free-standing (1̄11) slab of monoclinic (P21/c) Hf₀.₅Zr₀.₅O₂ with 6 cation layers, Hf/Zr alternating plane by plane, clean surfaces, 2 substitutional Sm at Hf sites with 1 O vacancy in a 44 Å² lateral cell, dopants in the second cation layer from the surface
functional: one-shot HSE06 on r²SCAN+rVV10 orbitals and geometries
remark: not checked against measurements; includes a move of the O vacancy to the surface; the k-mesh can miss a band edge; 4f levels left out
ionisation energy at the face closer to the dopants: 7.31 eV
ionization energy I of the face farther from the dopants: 7.56 eV
EA (surface nearest the dopants): 2.05 eV
E_vac − E_CBM at the far surface: 2.30 eV
theoretical Eg (counting any surface states): 5.3 eV

free-standing (110) slab of monoclinic (P21/c) Hf₀.₅Zr₀.₅O₂ with 8 cation layers, alternating Hf and Zr planes, 1 HF adsorbed per 38 Å² cell on each surface
functional: r²SCAN+rVV10
remark: not checked against measurements; sensitive to the arrangement of H; the k-mesh can miss a band edge
ionization potential (IP) at the face with the higher vacuum level: 7.66 eV
lower of the two faces' vacuum levels minus the valence band edge energy: 7.58 eV
electron affinity Eea of the termination with the higher vacuum energy: 3.29 eV
χ (surface with lower E_vac): 3.21 eV
theoretical Eg (counting any surface states): 4.4 eV

a free-standing (100) film of 7 cation layers cut from rock salt (Fm-3m) MgO, 3×3 cell, bare, doped with 1 Sr for Mg per 79 Å² cell, dopants in the second cation layer
functional: r²SCAN+rVV10
remark: not checked against measurements; the k-mesh can miss a band edge
ionisation energy at the face closer to the dopants: 5.50 eV
ionization energy I of the face farther from the dopants: 5.45 eV
EA (surface nearest the dopants): 1.26 eV
E_vac − E_CBM at the far surface: 1.22 eV
theoretical Eg (counting any surface states): 4.2 eV

a free-standing (001) film of 6 cation layers cut from monoclinic (P21/c) ZrO2, 2×1 cell, bare, doped with 1 Zn for Zr and 1 O vacancy per 54 Å² cell, dopants in the second cation layer
functional: r²SCAN+rVV10
remark: not checked against measurements; the k-mesh can miss a band edge
ionisation energy at the face closer to the dopants: 8.01 eV
ionization energy I of the face farther from the dopants: 8.11 eV
EA (surface nearest the dopants): 3.69 eV
E_vac − E_CBM at the far surface: 3.80 eV
theoretical Eg (counting any surface states): 4.3 eV

free-standing (1̄11) slab of monoclinic (P21/c) ZrO₂ with 6 cation layers, with 2 H2O taken up on each face, doped with 1 Al for Zr and 1 interstitial H per 44 Å² cell, dopants in the second cation layer
functional: r²SCAN+rVV10
remark: not checked against measurements; sensitive to the arrangement of H; the k-mesh can miss a band edge
ionisation energy at the face closer to the dopants: 6.52 eV
ionization energy I of the face farther from the dopants: 6.64 eV
EA (surface nearest the dopants): 2.31 eV
E_vac − E_CBM at the far surface: 2.43 eV
theoretical Eg (counting any surface states): 4.2 eV

cubic MgO (100) slab model (rock salt, Fm-3m, 7 cation layers, no substrate), 3×3 cell, bare, 1 Zn_Mg per 79 Å² cell, dopants in the second cation layer
functional: one-shot HSE06 on r²SCAN+rVV10 orbitals and geometries
remark: not checked against measurements; the k-mesh can miss a band edge
ionisation energy at the face closer to the dopants: 6.27 eV
ionization energy I of the face farther from the dopants: 6.26 eV
EA (surface nearest the dopants): 1.18 eV
E_vac − E_CBM at the far surface: 1.17 eV
theoretical Eg (counting any surface states): 5.1 eV